DFT results

Calculations on gaseous SnH2(OH)2 (name: dihydridodihydroxotin) with ωB97M-V//ωB97X-D3(BJ) (remark: not checked against measurements) yield an IP_vert of 11.09 eV, an adiabatic IP of 10.15 eV, an adiabatic electron affinity (EA_a) of 0.18 eV and an E(neutral) − E(anion) at the anion's equilibrium geometry of 1.69 eV.
Calculations on SiBrCl₃ on Si-terminated Mo₃Si(110) with RPBE//rev-vdW-DF2 (remark: the same calculation in rev-vdW-DF2 missed its lab check; an adsorbed state has a lower form, perhaps behind a barrier) yield an adsorbate binding energy (negative = attractive) of 0.34 eV and a reaction energy of formation from gaseous HCl, SiH₄, HBr and H₂ of -2.37 eV.
With ωB97X-D3(BJ), we obtain for the transition state of the gas-phase ligand exchange Rh(Me-amd)(CO)2 + BH3 → RhH(CO)2 + BH2N(C(CH3)(NCH3))(CH3) (singlet path, step 2 of 2; Me-amd: N,N'-dimethylacetamidinate) a Rh-N bond length (bond that breaks during the reaction) of 2.14 angstrom, a Rh-N Mayer bond order (bond broken by the reaction) of 0.30, a B-H bond length (bond that breaks during the reaction) of 2.10 angstrom, a B-H Mayer bond order (bond broken by the reaction) of 0.11, a Rh–H distance (bond formed in the reaction) of 1.63 angstrom and a bond order (Mayer) of the Rh–H bond formed on going from reactants to products of 0.74.
With ωB97M-V with measured sublimation enthalpies and rev-vdW-DF2's formation energy of the solid, we obtain for the net deposition reaction MoO₂Cl₂ (g) + 10 SiH₃Cl (g) -> MoSi₂ (s) + 6 SiCl₂ (g) + 2 SiO (g) + 15 H₂ (g) (remark: this method missed its lab check) a ΔH_rxn(298 K) of 6.38 eV.
With r2SCAN-D4//ωB97X-D3(BJ), we obtain for the gas-phase ion-pair formation e⁻ + WOCl4(PMe3) → WCl4(PMe3)⁺ + O⁻ + e⁻ (remark: not checked against measurements) a thermodynamic threshold energy at 0 K of 11.48 eV.
With DFT-r2SCAN, we obtain for Te on Ru's site in Ru (P63/mmc) an Ω_rel (supercell size: 216 sites) of 6.6 Å³, a nearest defect atom–Ru distance of 2.71 angstrom and a Bader charge on the Te point-defect atom of 0.16 e.
Calculations on an O atom (bonded to 1 In, 2 Ga and 1 Zn; 3.78 Å from the defect) at an O vacancy holding two H (charge 0; as two H on metals; the missing O was bonded to 2 In and 1 Zn; nearest metals In at 2.0 Å, Zn at 2.3 Å, In at 2.4 Å, Ga at 2.8 Å and Ga at 3.4 Å) in a-InGaZnO (In:Ga:Zn = 3:2:1) with DFT-r2SCAN (remark: such values missed their lab check; a learned potential made the glass) yield a C_Q(¹⁷O) of 3.44 MHz and a quadrupolar asymmetry of 0.61.
Calculations on anatase-type TiO₂ ((112)-oriented film under -0.5% biaxial strain, space group C2/c, axes of the ideal anatase cell with a ≤ b, single domain, 0 K, constant strain) with r2SCAN+rVV10 with PBEsol's Born charges and ε∞ (remark: this method missed its lab check) yield an average static dielectric constant of 46.7, a zero-frequency dielectric constant for E ⊥ film plane of 51.3, a static relative permittivity along the a axis of 56.4, a static permittivity εb of 56.4 and a static dielectric constant along c of 27.4.
Calculations on polar orthorhombic (Pca21) ZrO2 with Gd on 6.25% of the cation sites and compensating vacancies on 1.56% of the O sites ((111) film at 0% biaxial strain, one quasi-random Zr30Gd2O63 cell, single domain, axis 1 the long one and 3 along the polarization as counted from fluorite) with r2SCAN+rVV10 (remark: not checked against measurements) yield a stiffness tensor element c44 of 75 GPa, a stiffness tensor element c55 of 75 GPa and a stiffness tensor element c66 of 110 GPa.
Calculations on Pca2₁ ZrO₂ with 6.25% La on cation sites, compensated by vacancies on 1.56% of O sites ((001) film, in-plane biaxial strain -3%, a single quasi-random Zr₃₀La₂O₆₃ configuration) with DFT-PBEsol (remark: not checked against measurements) yield an a lattice parameter of 5.126 angstrom, a cell parameter b of 4.924 angstrom and a cell parameter c of 5.233 angstrom.
With DFT-r2SCAN, we obtain for an O atom (bonded to 3 Ga; 3.76 Å from the defect) at an O vacancy holding two H (charge +2; as one H on metal and a hydroxyl; the missing O was bonded to 2 Ga and 2 Zn; nearest metals Ga at 1.8 Å, Zn at 2.2 Å, Ga at 2.3 Å, Zn at 2.5 Å and Ga at 3.2 Å) in amorphous Ga-Zn oxide (Ga:Zn = 5:1) (remark: not checked against measurements; a learned potential made the glass; without the cell's charged background, about 0.2 eV higher per unit of positive charge; with the core hole its sign may differ) an initial-state O 1s core-level binding energy shift relative to the O average in the defect-free film of -0.13 eV and a ΔEB(O 1s, initial state) with respect to the same site in the defect-free cell of 0.17 eV.
With ωB97M-V/SMD//B3LYP-D4, we obtain for the third transition state (TS3) on the pathway in which HF₂⁻ attacks ZrF₃-OZr(OH)₃ (a cluster representing ZrO₂) in water and cleaves its Zr–O bond (3 further explicit waters, etchant at 1 mol/L, a path on which the metal first binds the new group; at this point: 2 H transfers) a WBI(Zr–O_leaving) of 0.66, an IAO partial charge of the central Zr of 1.83 e and a leaving-oxygen IAO charge of -0.89 e.
With r2SCAN+rVV10, we obtain for the reaction Mo(CO)6 → Mo(CO)5* + CO* at a full inhibitor layer of trichloro(propyl)silane (bound by Si(nPr)Cl3 → SiC3H7* + 3 Cl*; 1.3 per nm²) on clean (110) surface of tungsten (supercell area of 1.48 nm²) (remark: not checked against measurements; the inhibitors move aside, over an unknown barrier) a ΔE_rxn (separated reactants → adsorbed products) of -3.71 eV.
With PBEsol + defect scattering theory, we obtain for platinum dialuminide (PtAl₂) (#225) (remark: not checked against measurements) a residual resistivity per at.% excess Al (dilute limit, Al interstitials as the compensating defect) of 8.46 μΩ·cm.
Calculations on a TiO₂/SiO₂ superlattice (anatase structure, (001) orientation) (1/1 cation monolayers per period, unstressed, I-4m2 phase, axes as in the undistorted anatase cell, a ≤ b) with DFT-PBEsol (remark: the same calculation in PBEsol on the r2SCAN+rVV10 structure missed its lab check) yield a high-frequency dielectric constant along a of 4.91, an ion-clamped dielectric constant along b of 4.91 and a c-axis electronic dielectric constant of 5.20.
With r2SCAN with semicore states, we obtain for a Ga atom (bonded to 5 O at 1.84 to 2.20 Å) in amorphous In-Ga mixed oxide with a molar In-to-Ga ratio of 1:1 (defect-free, melt-quenched sample 3) (remark: such values missed their lab check; a learned potential made the glass) a ⁷¹Ga quadrupole coupling constant (C_Q) of -19.4 MHz.
With transition-state theory on r2SCAN+rVV10, we obtain for one Ne atom in hydrogenated amorphous silicon nitride (a-SiN:H, 20 at.% H, Si₄₄N₆₂H₂₆ supercell) (at the diffusion-path bottleneck for a single cell, surrounding ring of 6 Si and 6 N, nearest atom of the undisturbed glass 1.66 Å from the centre, closest gas–glass pair Ne–H at 1.96 Å) (remark: not checked against measurements; the glass is a bond-switching model; uncertain by an order of magnitude or more; a real film may be far more permeable) a log_10 of the 25 °C dilute-gas permeability through that cell, expressed in mol s⁻¹ m⁻¹ Pa⁻¹ of -43.4, a log_10 of the 200 °C dilute-gas permeability through that cell, expressed in mol s⁻¹ m⁻¹ Pa⁻¹ of -32.5 and a log_10 of the 400 °C dilute-gas permeability through that cell, expressed in mol s⁻¹ m⁻¹ Pa⁻¹ of -26.9.
With LAK on r2SCAN geometries, we obtain for an O atom (bonded to 3 In; 3.18 Å from the defect) at interstitial H (charge +1; as a hydroxyl; nearest metals Zn at 2.3 Å, In at 2.6 Å, In at 2.6 Å, Zn at 2.6 Å and In at 2.9 Å) in amorphous In-Zn oxide (In:Zn = 2:1) (remark: such values missed their lab check; a learned potential made the glass) a C_Q(¹⁷O) of 4.37 MHz.
With LAK on r2SCAN geometries, we obtain for an O atom (bonded to 1 In, 1 Ga and 1 Zn; 2.84 Å from the defect) at an O vacancy holding one H (charge +1; as H on metal; the missing O was bonded to 1 In and 2 Ga; nearest metals Zn at 2.0 Å, In at 2.3 Å, Ga at 2.7 Å, Ga at 3.1 Å and Ga at 3.4 Å) in a-InGaZnO (In:Ga:Zn = 1:4:1) (remark: such values missed their lab check; a learned potential made the glass; includes a lasting rearrangement of the glass; the sign means little, as η is near 1) a C_Q(¹⁷O) of -4.42 MHz.
Calculations on the reaction O-SiMe2(NMe2)* + NH2 → O-SiMe2(NMeCH2)* + NH3 (hydrogen abstraction by a radical; following O-H* + SiMe2(NMe2)2 → O-SiMe2(NMe2)* + HNMe2; the grafted Si is bonded to one O of the surface) on hydroxylated α-cristobalite SiO₂(101) with 4.9 single silanols per nm² (surface supercell of 1.63 nm²) with transition-state theory on rev-vdW-DF2//r2SCAN+rVV10 (remark: not checked against measurements; depends on whether the radical takes a hydrogen bond) yield a common logarithm of the barrier-crossing frequency per free site, in s⁻¹, from the gas at 1 Torr and 400 °C of 4.9.
With ωB97M-V//r2SCAN+rVV10, we obtain for the reaction Hf* + 4 F* + NH3(g) → Hf vacancy + HfF4(NH3)(g) at a top Hf atom (originally bonded to 6 F) on HfF₄(100) surface (cell area 1.52 nm²) (remark: not checked against measurements) an overall reaction energy, normalized per atom removed of 2.57 eV.
Calculations on the monoclinic P21/c phase of Hf₀.₅Zr₀.₅O₂ with 12.5% substitutional Nb on the cation sublattice, compensated by vacancies on 3.12% of the same sublattice (relaxed lattice parameters and positions (zero stress), one Zr₁₄Hf₁₃Nb₄O₆₄ SQS, no configurational averaging) with DFT-HSE06 yield an εr^S (static, mean) of 19.6, a smallest principal component of the clamped static dielectric tensor of 16.4, an intermediate principal low-frequency dielectric constant at constant strain, ionic plus electronic of 20.2 and a largest principal static εr at constant strain of 22.2.
Calculations on the gas-phase dissociative ionization e⁻ + InH(NEt2) → InH⁺ + NEt2 + 2 e⁻ with B2GP-PLYP-D3(BJ)//ωB97X-D3(BJ) (remark: not checked against measurements) yield a thermodynamic threshold energy at 0 K of 9.07 eV.
Calculations on the reaction SiH4(g) → SiH3* + H* (dissociative adsorption) at neighbouring atoms of two dimers in one row (bare Si and bare Si) on otherwise H-covered Si(001)-2×1 (2.36 nm² cell) with transition-state theory on HSE06-D3(BJ)//r2SCAN+rVV10 (remark: r2SCAN+rVV10 missed its lab check on barriers; the saddle may be that of another motion) yield a common logarithm of the barrier-crossing frequency per free site, in s⁻¹, from the gas at 1 Torr and 400 °C of 4.4, a common logarithm of the barrier-crossing frequency per free site, in s⁻¹, from the gas at 1 Torr and 600 °C of 4.2, a common logarithm of the barrier-crossing frequency per free site, in s⁻¹, from the gas at 1 Torr and 800 °C of 4.1, a common logarithm of the barrier-crossing frequency per free site, in s⁻¹, from the gas at 1 Torr and 1000 °C of 4.1, a log10 of the rate constant in s⁻¹ from the adsorbed state at 400 °C of 10.4 and a log10 of the rate constant in s⁻¹ from the adsorbed state at 600 °C of 10.7.
With r2SCAN+rVV10, we obtain for GaN(0001) (0.75 ML OH and 0.25 ML H₂O filling the Ga top sites) + 3.8 HF adsorbed per nm² (cell area 1.05 nm²) (remark: a rebuilt layer, which a real surface needn't reach; from a provisional projection; the polar slab has an unscreened field; the starting surface has a lower form) a back-bond strength as mean ICOHP before modification, N–Ga bonds that stay intact at surface N bonding to 1 added H of -5.71 eV and a bond-averaged ICOHP for intact back bonds from surface N with 1 added H to neighboring Ga, after modification of -5.68 eV.
With harmonic transition-state theory on RPBE//rev-vdW-DF2, we obtain for CH₂NH₂* dissociation to CH₂NH* + H* on the IrAl(110) surface exposing both Al and Ir a log10 kf(200 °C) in s⁻¹ of 3.7, a log10 kf(300 °C) in s⁻¹ of 5.3, a log10 kf(400 °C) in s⁻¹ of 6.5 and a log10 of the reverse rate coefficient in s⁻¹ per surface site at 300 °C, for unit coverages of the reacting species of 3.8.
Calculations on a Pd atom occupying an Al lattice site in α-aluminium oxide (#167) (charge +1, atom: O with 3 Al at 1.89 to 2.04 Å and 1 Pd at 1.99 Å, 2.0 Å from the defect) with PBEsol ΔSCF on r2SCAN geometries (remark: such values missed their lab check) yield an O 1s core-level shift (CLS) referenced to the ideal bulk crystal of 0.72 eV.
With r2SCAN+rVV10, we obtain for non-polar orthorhombic (Pbcn) HfO2 with Al on 3.12% of the cation sites and Ta on 3.12% of the cation sites (stress-free, one quasi-random Hf30AlTaO64 cell) an effective number of nearest neighbors of Al of 5.9, a mean bond length around Al of 1.957 angstrom, an effective number of nearest neighbors of Hf of 5.8, a mean bond length around Hf of 2.079 angstrom, an effective number of nearest neighbors of Ta of 5.8 and a mean bond length around Ta of 1.985 angstrom.
With HISS, we obtain for Cl_O in amorphous In-Ga-Zn-O (In:Ga:Zn = 5:1:3) (on O site, pre-defect bond distances 2.10 Å to Zn and 2.10/2.12/2.33 Å to In) (remark: a learned potential made the glass; not checked against measurements; one site in one model) an O vacancy filling energy relative to ½Cl₂ (q = 0 empty, q = +1 filled, EF at the CBM, negative if exothermic) of -1.78 eV and an O vacancy filling energy relative to ½Cl₂ (q = +2 empty, q = +1 filled, EF at the CBM, negative if exothermic) of -2.23 eV.
With DFT-PBEsol, we obtain for In on Hf's site in monoclinic HfO2 (P21/c) (charge -1) a 7th shortest In–O interatomic distance of 2.35 angstrom and a bond-stretching force constant k between In and its 7th closest O atom of 0.4 eV/Å².
Calculations on Y-substituted wurtzite Al₀.₇₅Sc₀.₂₅N (12.5% cation-site substitution) (cell and ions relaxed to zero stress, one Al₃₀Sc₁₂Y₆N₄₈ SQS cell, single ferroelectric domain) with r2SCAN+rVV10 (remark: not checked against measurements) yield a piezoelectric constant e33 of 2.57 C/m², a piezoelectric constant e31 of -0.77 C/m², a piezoelectric constant e15 of -0.29 C/m² and a thin-film piezoelectric stress constant e31,f (clamped) of -2.38 C/m².
Calculations on a Ga atom (bonded to 4 O; 3.48 Å from the defect) at an O vacancy holding one H (charge -1; as H on metal; the missing O was bonded to 1 In, 1 Ga and 2 Zn; nearest metals Ga at 2.0 Å, In at 2.1 Å, Zn at 2.3 Å, Zn at 2.4 Å and In at 3.6 Å) in non-crystalline InGaZnO₄ with DFT-r2SCAN (remark: not checked against measurements; a learned potential made the glass; it may ionize in a larger cell; metals trap two of the electrons, and in HSE06 such forms are almost never as stable as charge +1; without the cell's charged background, about 0.2 eV higher per unit of positive charge; with the core hole its sign may differ) yield an initial-state Ga 1s core-level binding energy shift relative to the Ga average in the defect-free film of 0.00 eV and a ΔEB(Ga 1s, initial state) with respect to the same site in the defect-free cell of 0.02 eV.